Simulation summary

Within PBE, FeRbBr$_3$ (space group Amm2, No. 38) is found to have a volume of 31.0 Å3/atom.